Fr2MnFe(CN)6 (Fm-3m, #225) was studied in r2SCAN, where its saturation magnetisation μ_0M_s equals 0.20 T.

Within r2SCAN, La2Ag4GaAl3 (P-4m2) is found to have an absolute value of the nuclear quadrupole coupling constant of gallium of 15.6 MHz and a highest-frequency Ga NQR line of 7.82 MHz.

HoErAc2O6 (P21/c) was studied in r2SCAN, where its energy spacing of the two uppermost valence bands equals 0.00 eV.

Within r2SCAN, NaMgCuH4 (P21/m) is found to have a calculated smallest direct band-gap energy E_g,dir of 3.29 eV.

Within r2SCAN+rVV10, CsKPH (P3m1, #156) is found to have an average Bader charge of Cs of 0.70 e, an average Bader charge of K of 0.75 e, an average Bader charge of P of -0.86 e and an average Bader charge of H of -0.59 e.

K2VF5·H2O (C2/c, #15) was studied in r2SCAN+U, where its m_h* (∥ a) equals 39 mₑ and its m_h* along b equals 46 mₑ.

Ca2MgPd4Sn3 (P-4m2) was studied in r2SCAN, where its DOS at E_F with SOC equals 0.50 per eV per atom.

V2Ru (C2/m, #12) was studied in r2SCAN, where its CIELAB lightness L* equals 82, its color coordinate a* equals 0.00, its b* equals -2 and its C* (CIELAB color) equals 2.

Na2FeRhO4 (P2/m, #10) was studied in HSE06, where its calculated smallest direct band-gap energy E_g,dir equals 2.33 eV.

Within r2SCAN+rVV10, chrysene (C18H12) is found to have a density-of-states mass of conduction electrons of 1.7 mₑ, a CB effective density of states at 300 K of 5.7e+19 per cm³, an energy separation to the next conduction band of 0.08 eV, an effective mass (holes) of 2.5 mₑ, a m_h* (DOS) of 2.2 mₑ and an effective density of states in the valence band at 300 K of 8.4e+19 per cm³.

Within r2SCAN+rVV10, SrAg2GeSe4 (Pmn21, #31) is found to have an electric field gradient (EFG) V_zz at silver nuclei of -4.62 ×10²¹ V/m², a (V_xx − V_yy)/V_zz at the Ag site of 0.72, an electric field gradient (EFG) V_zz at strontium nuclei of -4.94 ×10²¹ V/m², a (V_xx − V_yy)/V_zz at the Sr site of 0.11, an absolute value of the nuclear quadrupole coupling constant of strontium of 36.4 MHz and a highest-frequency Sr NQR line of 6.06 MHz.

Within r2SCAN+rVV10, C10H18O3 (P-1) is found to have a bulk modulus K of 13 GPa.

HfGeSe (P4/nmm, #129) was studied in r2SCAN, where its average Bader charge of Hf equals 1.79 e, its average Bader charge of Ge equals -0.66 e and its average Bader charge of Se equals -1.13 e.

LiMgSeI (R3m, #160) was studied in r2SCAN+rVV10, where its Li–Se nearest-neighbor distance equals 2.48 Å, its Mg–Se nearest-neighbor distance equals 2.56 Å and its Li–I nearest-neighbor distance equals 2.73 Å.

C9H10Cl2CuN2 (P-1, #2) was studied in r2SCAN+rVV10, where its shear modulus of elasticity equals 5.6 GPa, its Young modulus equals 14.6 GPa, its Poisson's ratio σ equals 0.31, its crystal density equals 1.77 g/cm3, its bulk modulus of elasticity equals 12.9 GPa and its A_U equals 2.8.

Rb2AuH3 (C2/c, #15) was studied in HSE06, where its calculated bandgap equals 1.8 eV.

Within r2SCAN, the 193Ir Mössbauer spectrum of MnIr2Te6 (C2/m) is found to have a δ_IS (Ir, rel. to Ir metal) of -0.65 mm/s.

Within r2SCAN, LaMn2Ge2 (I4/mmm) is found to have a ΔH_f of -0.7 eV/atom.

La3Ir (Pnma, #62) was studied in r2SCAN, where its bare plasma frequency ω_pl equals 2.01 eV, its root-mean-square Fermi velocity equals 2.24 ×10⁵ m/s, its resistivity–mean free path product (ρλ) equals 29.6 ×10⁻¹⁶ Ω m², its lowest Drude plasma frequency equals 1.99 eV, its largest principal value of ω_p equals 2.04 eV and its product of bulk resistivity and mean free path (ρ_0λ) along the optimal axis equals 28.8 ×10⁻¹⁶ Ω m².

Within HSE06, Li4CoTiO6 (C2, #5) is found to have a calculated smallest direct band-gap energy E_g,dir of 3.03 eV.

Within r2SCAN, NiRh4Pt4 (I4/mmm) is found to have an interband ε_2 at 0.5 eV of 191, an interband ε_2 at 0.75 eV of 100, an interband ε_2 at 1 eV of 63, an interband ε_2 at 1.25 eV of 50, an interband ε_2 at 1.5 eV of 40 and an interband ε_2 at 2 eV of 26.

NiAs-type ZrTe was studied in r2SCAN, where its electric field gradient (EFG) V_zz at zirconium nuclei equals -0.20 ×10²¹ V/m², its (V_xx − V_yy)/V_zz at the Zr site equals 0.00, its absolute value of the nuclear quadrupole coupling constant of zirconium equals 0.845 MHz, its highest-frequency Zr NQR line equals 0.254 MHz, its electric field gradient (EFG) V_zz at tellurium nuclei equals 7.90 ×10²¹ V/m² and its (V_xx − V_yy)/V_zz at the Te site equals 0.00.

Eu4OCl6 (P63mc, #186) was studied in r2SCAN+rVV10, where its rate of change of the band gap with pressure equals 59.0 meV/GPa, its calculated hydrostatic deformation potential of the gap (dE_g/dlnV) equals -2.56 eV, its calculated V(∂E_g^dir/∂V) equals -2.62 eV, its d(log moment)/d(log volume) equals 0.01 and its bulk modulus of elasticity equals 43.4 GPa.

Sr3PdSn3Bi2 (P-62m, #189) was studied in r2SCAN+rVV10, where its reflectance (λ = 450 nm) equals 55 %, its reflectance (λ = 550 nm) equals 47 %, its reflectance (λ = 633 nm) equals 43 % and its reflectance (λ = 650 nm) equals 43 %.